First-principles data

| compound | symmetry | system | method | remark | result |
|---|---|---|---|---|---|
| Si-N cleavage reaction in the SiN_x wet etch by aqueous HF (model cluster SiF3-N(SiH3)2) | - | microsolvated by 6 extra waters, 1 mol/L etchant, associative route | ωB97M-V/C-PCM//B3LYP-D4 | this method missed its lab check; no saddle was found, so a constrained structure stands in for it | Gibbs free energy of the first transition state (Si-F bond formation and H transfer) relative to the separated reactants at 25 °C 36.0 kJ mol⁻¹ |
| zinc-blende GaAs | F-43m | O on As's site next to interstitial H, net spin 1 μB at charge +1 and 0 μB at charge 0, in a metastable form at charge 0 | HSE06 | one charge is never the lowest (negative U); it has rearranged away from the named sites; one vibration describes it poorly; such barriers missed their lab check, and real ones can be far lower | classical electron trapping barrier from configuration-coordinate potential energy curves, defect charge +1 before capture 0.30 eV |
| scandium aluminum nitride ScAl7N8 | Cm | interstitial Ag atom (Ag_i), ordered alloy | DD-RSH-CAM | a lower state may be missing; the carriers may be the host's own; a charge may not be stable; this method missed its lab check | most positive stable charge 3 e |
| amorphous In-Ga oxide (In:Ga = 3:1) | - | O atom (bonded to 2 In and 1 Ga; 3.94 Å from the defect) at interstitial H (charge +1; as a hydroxyl; nearest metals Ga at 2.4 Å, In at 2.6 Å, In at 2.7 Å, In at 2.9 Å and In at 3.1 Å) | r2SCAN | not checked against measurements; a learned potential made the glass; without the cell's charged background, about 0.2 eV higher per unit of positive charge; with the core hole its sign may differ | initial-state ΔBE(O 1s) vs. the O mean in the defect-free film -0.05 eV; change in the atom's initial-state O 1s binding energy on introducing the defect 0.06 eV |
| Ir(111), with a quarter layer of O in fcc hollows (2×2) | - | Br atom (bonded to Si, and to Ir of the surface; one of 3 alike) of intact adsorbed SiBr4, coverage 0.98 per nm² | RPBE ΔSCF on r2SCAN+rVV10 geometries | not checked against measurements; at best metastable, as a reacted form is lower | BE(Br 3d5/2) + Φ(adsorbate-free surface) − BE(Br 3d5/2, Br bonded to Si in SiBr4 gas) -2.22 eV |
| Sn in the core of the Σ5 (001) CSL twist boundary in bcc Mo | - | sitting substitutionally on Mo positions, solute excess counted as 2.01 solute atoms per nm² | LAK + Landauer transport | the same calculation in r2SCAN missed its lab check on pure metals' clean boundaries; may not be converged | added area-specific resistance vs. the undoped boundary 0.1 fΩ m²; specific resistance 1.29 fΩ m²; average reflection probability R 60.7 %; Landauer conductance per unit cross-sectional area 0.4695 ×10¹⁵ S/m² |
| (0001) face of bare ruthenium | - | ordered monolayer of the carboxylic acid C19H38O2 (R-COOH → RCOO* + ½ H2, R = octadecyl) | optB88-vdW on rev-vdW-DF2 geometries | this kind of calculation missed its lab check | optimal packing density among 3.97, 4.54 and 5.29 (lowest energy per molecule) 4.54 molecules/nm² |
| baddeleyite (zirconia) | - | interstitial F atom next to Nb substituting for Zr (F_i–Nb_Zr), charge -1, spin 1/2, about C1 symmetry, nucleus: Zr with 7 O at 2.04 to 2.30 Å, 3.8 Å from the atom with the most spin | PBEsol on HSE06 geometries | hardly checked against measurements for such a metal; the isotropic part lacks core polarization | axial hyperfine parameter b of ⁹¹Zr (defined by A∥ = a + 2b) -1.28 MHz |
| Sc-Al compound ScAl | Pm-3m | vacancy-mediated migration of Re, substitutional on the Al site, paired with an Al vacancy, chemical potentials limited by the elemental phases or spontaneous vacancy formation, competing compounds neglected | r2SCAN | this method missed its lab check; diffusion in real samples may be far faster | Q with thermal equilibrium vacancies (Sc-rich limit) 3.58 eV; Q with thermal equilibrium vacancies (Al-rich limit) 4.56 eV |
| MoF6 adsorption complex on hydroxylated wz-ZnO(10-10) (3.0 terminal OH/nm², 3.0 bridging OH/nm², 3.0 H2O/nm²) | - | non-dissociative adsorption, θ = 0.75 nm⁻² | r2SCAN+rVV10 | at best metastable, as a reacted form is lower in r2SCAN+rVV10; a bond of the surface opens | net QTAIM charge of the adsorbate -0.76 e; adsorbate-induced shift of the vacuum level 1.25 eV |
| bare, unpassivated (-111) surface of the monoclinic polymorph of HfO2 | - | C atom (bonded to 3 H and C; one of 2 alike) of intact adsorbed acetone, θ = 0.76 nm⁻² | r2SCAN ΔSCF on r2SCAN+rVV10 geometries | its lab check passed, but had no case like this; a bond of the surface opens | BE(C 1s) relative to E_vac of the surface prior to adsorption (single-line experimental calibration) 289.52 eV |
| trinickel silicide (Ni3Si) | Pm-3m | vacancy-mediated migration of Mg, substitutional on the Ni site, paired with a Ni vacancy, chemical potentials limited by the elemental phases or spontaneous vacancy formation, competing compounds neglected | r2SCAN | this method missed its lab check; an upper bound; diffusion in real samples may be far faster | Q with thermal equilibrium vacancies (Ni-rich limit) 2.57 eV; Q with thermal equilibrium vacancies (Si-rich limit) 1.99 eV |
| silicon (Si) | - | interstitial O atom next to a Se substitutional (O_i–Se_Si), charge +1, spin 1/2, about Cs symmetry, nucleus: O with 2 Si at 1.60 to 1.64 Å, part of the defect, 3.86 Å from the atom with the most spin | HSE06 | probably depends on the cell's size | isotropic ¹⁷O HFCC -0.39 MHz; anisotropic part b of the ¹⁷O hyperfine interaction (A∥ = a_iso + 2b) -0.97 MHz; electric quadrupole interaction constant eQV_zz/h of O-17 -5.24 MHz; asymmetry of the EFG tensor 0.26; net unpaired spin inside the atomic Voronoi polyhedron 0.007 electrons; p contribution to the site's PAW-sphere spin magnetisation 0.004 electrons |
| bare Nb(110) following oxygen adsorption, 4.3 × 10¹⁴ cm⁻² O added | - | removal of one surface atom as Nb(g), surface area of 0.92 nm² per cell | RPBE//r2SCAN+rVV10 | not checked against measurements; an upper bound | removal energy of the most easily removed site found, with surface species providing any ligands 7.08 eV |
| monoclinic Hf0.5Zr0.5O2 of space group P21/c doped with Al at a 3.12% cation-site fraction and H at a 1.56% anion-site fraction | - | stress-free, Zr16Hf15AlO63H SQS supercell, one configuration | r2SCAN | not checked against measurements | shortest cell edge in the pseudocubic setting 5.133 angstrom; bpc (apc ≤ bpc ≤ cpc) 5.184 angstrom; pseudocubic long-axis length 5.323 angstrom |
| HZO (HfZrO4) | Pc | Au substituting for Hf (Au_Hf), N↑ − N↓ equivalent to 0 μB at q = -1 and 1 μB at q = -2 | DD-r2SCAN | the host also self-traps holes; such values missed their lab check | vertical optical emission energy, defect to valence band, charge -2 before capture 1.96 eV; optical ionization energy (vertical) for hole detrapping from charge -1 4.62 eV |
| amorphous Ga-Zn mixed oxide with a molar Ga-to-Zn ratio of 5:1 | - | O atom (bonded to 3 Ga and 1 Zn; 3.29 Å from the defect) at an O vacancy (charge +2; the missing O was bonded to 3 Ga; nearest metals Ga at 1.9 Å, Ga at 2.6 Å, Ga at 2.8 Å, Ga at 3.0 Å and Ga at 3.0 Å) | r2SCAN | such values missed their lab check; a learned potential made the glass; includes a lasting rearrangement of the glass | NQCC C_Q for ¹⁷O 5.03 MHz; asymmetry ηQ of the quadrupole coupling tensor 0.62 |
| near-interface Si dangling bond (back bonds: 2 Si, 1 O) in HfSiO4 on Si(001) | - | 0.7 Å into the Si from interface 1, the upper (001) face of Si against HfSiO4, total charge -1, reaction: Si-H + H in a bond of the channel → bare Si + H2 | r2SCAN | one path at one site in one model; the bonds that change differ from those named; the H2 is bound to the site; the reactants have a lower arrangement; only H's modes are counted, with one too many at the saddle; the same calculation in HSE06 missed its lab check | zero-point energy of the transition state minus that of the reactant state, with hydrogen -0.100 eV; zero-point energy contribution to the forward reaction barrier for deuterium -0.070 eV; ΔZPE‡_rev (H) -0.073 eV; zero-point contribution to the barrier of the back reaction with deuterium -0.052 eV; ZPE correction to the reaction energy (H) -0.026 eV; difference in zero-point energy between products and reactants, with deuterium -0.018 eV |
| individual Cu ad-atom on Cu(100) whose topmost layer has one in four atoms replaced by Ta | - | - | transition-state theory on RPBE with r2SCAN+rVV10's prefactor | not checked against measurements; the adatom is partly embedded, or the surface buckles under it; the added element's arrangement is assumed; the prefactor is assumed, and may be tenfold off | single-path rate of place exchange between adatom and surface atom at 25 °C 8.1e+08 s⁻¹; single-path rate of place exchange between adatom and surface atom at 100 °C 4.5e+09 s⁻¹; single-path rate of place exchange between adatom and surface atom at 250 °C 3.2e+10 s⁻¹; single-path rate of place exchange between adatom and surface atom at 400 °C 9.6e+10 s⁻¹ |
| α-cristobalite SiO2(101) slab bearing 4.9 single silanols (≡Si-OH) per square nanometer of surface | - | band of the antisymmetric C-H stretch of CH3 bonded to C (mixed with the C-H stretch of CH2 bonded to C and N; 13 modes per cell) at the reacting site after the step O-H* + Hf(NEt2)4 → O-Hf(NEt2)3* + HNEt2, in-plane cell area of 1.6 nm² | r2SCAN+rVV10 | such values missed their lab check in r2SCAN+rVV10; the product may have lower forms | intensity-weighted band center in the harmonic approximation 3094 cm⁻¹; anharmonic wavenumber estimated from a Morse potential 2965 cm⁻¹; ω_harm (D in place of H) 2290 cm⁻¹ |
| As diffusion along the Σ11 (113)[1-10] symmetric tilt grain boundary in fcc Rh | - | - | r2SCAN | this method missed its lab check | diffusion activation energy along [1-10], including any defect formation 2.41 eV; diffusion activation energy along [33-2], including any defect formation 2.70 eV; activation energy in the easiest direction minus the bulk value -0.32 eV; segregation-corrected activation energy difference, Qgb + E_seg − Q_bulk (easiest direction) -0.81 eV |
| aluminum arsenide (AlAs) | - | Be substituting for Al (Be_Al), charge -1, atom: As with 1 Be at 2.31 Å and 3 Al at 2.45 Å, 2.3 Å from the defect | HSE06 ΔSCF on r2SCAN geometries | such values missed their lab check; one k-point can split like atoms by about 0.3 eV | As 3d core-level shift relative to the perfect crystal -0.57 eV |
| Hf2Si2O5N2 in the amorphous state | - | reaction Hf-O + H2 → Hf-H + H-O of one molecule with one Hf-O bond, one representative bond, d(Hf–O) = 2.17 Å, attacked Hf bound to 6 O + 1 N, leaving O to 1 Si + 2 Hf, angles to the bond at O = 98°, 121° | r2SCAN on r2SCAN+rVV10 geometries | barely checked against measurements; a learned potential made the glass; other bonds change too; probably about 0.2 eV too low, to judge by coupled cluster on molecules; the search is unsure in glasses with a metal; includes the molecule's move from another atom, where it may react more easily; the attacked bond doesn't fully break | activation barrier ΔE‡ referenced to the molecule's most stable precursor state at the bond 1.57 eV |
| decomposition of C2H2* into CHC* and H* over Si/Ti-terminated TiSi2(131) in the C54 phase (lattice constants ordered a < b < c) | - | - | RPBE//rev-vdW-DF2 | - | barrier height from the adsorbed reactant to the transition state 1.52 eV; energy of the activated complex relative to the reactant in the gas phase -0.73 eV |
| MgF2(110) | - | ligand transfer F* + Zn(CH3)2 → CH3* + ZnF(CH3), which hands CH3 to a top Mg atom (originally bonded to 5 F), 1.58 nm² cell | r2SCAN+rVV10 | the ligand ends on another atom | product C-Mg separation across the intended bond 3.80 angstrom |
| a-InGaZnO (In:Ga:Zn = 2:3:1) | - | O atom (bonded to 1 In, 1 Ga and 2 Zn; 2.95 Å from the defect) at interstitial H (charge +1; as a hydroxyl; nearest metals Ga at 2.5 Å, Zn at 2.6 Å, Zn at 2.8 Å, In at 2.9 Å and In at 2.9 Å) | LAK on r2SCAN geometries | such values missed their lab check; a learned potential made the glass | NQCC C_Q for ¹⁷O -2.11 MHz |
| pristine β-Si3N4(0001) | - | band of the antisymmetric deformation of CH3 bonded to N (4 modes per cell) at the reacting site after the step SiMe3(NMe2) → SiMe3* + NMe2*, in-plane cell area of 1.5 nm² | PBEsol | such values missed their lab check in r2SCAN+rVV10; the product may have lower forms | intensity-weighted band center in the harmonic approximation 1422 cm⁻¹ |
| amorphous In-Ga-Zn oxide (In:Ga:Zn = 5:1:6) | - | Zn atom (bonded to 4 O at 1.92 to 2.09 Å), defect-free, quenched sample 7 | r2SCAN | such values missed their lab check; a learned potential made the glass; the sign means little, as η is near 1 | ⁶⁷Zn C_Q -21.9 MHz; asymmetry ηQ of the quadrupole coupling tensor 0.90 |
| amorphous In-Zn mixed oxide with a molar In-to-Zn ratio of 1:1 | - | In atom (bonded to 6 O; 2.66 Å from the defect) at interstitial H (charge +1; as a hydroxyl; nearest metals In at 2.6 Å, Zn at 2.6 Å, In at 2.6 Å, In at 2.7 Å and In at 3.2 Å) | HSE06 on r2SCAN geometries | such values missed their lab check, which had only other elements; a learned potential made the glass | C_Q(¹¹⁵In) -166 MHz |
| zinc-blende ZnS | F-43m | Er on Zn's site | r2SCAN with HSE06 band edges + a hydrogenic model with r2SCAN's band mass | the host's gap may be too narrow; this method missed its lab check; 4f levels left out | transition level ε(0/1+) measured from the VBM 3.34 eV; transition level ε(0/1+) measured down from the CBM 0.04 eV |
| amorphous In-Ga-Zn oxide (In:Ga:Zn = 1:4:1) | - | Ga atom (neighbours O at 1.83, 1.88 and 1.88 Å; H at 1.58 Å; nearest metal Zn at 2.99 Å; 1.58 Å from the defect) at interstitial H (charge -1; as H on metal; nearest metals Ga at 1.6 Å, Ga at 2.1 Å, In at 3.1 Å, Ga at 3.3 Å and Ga at 3.4 Å) | LAK ΔSCF on r2SCAN geometries | not checked against measurements; a learned potential made the glass; usually not the lowest form at this charge; includes a lasting rearrangement of the glass; without the cell's charged background, about 0.2 eV higher per unit of positive charge | Ga 2p BE shift vs. mean Ga BE of the defect-free film 0.19 eV |
| reaction Co(iPr-amd)2* + H* → Co(iPr-amd)* + HiPr-amd* on Co/Si-terminated CoSi2(110) | - | HiPr-amd: N,N'-diisopropylacetamidine, iPr-amd: N,N'-diisopropylacetamidinate | rev-vdW-DF2 | this method missed its lab check; the saddle is only one stage's, and another may be higher; the barrier may be far too high, as the path may not begin at the reactant's lowest pose; DFT didn't follow the whole path | activation energy Ea (reference: reactants adsorbed separately) 0.59 eV |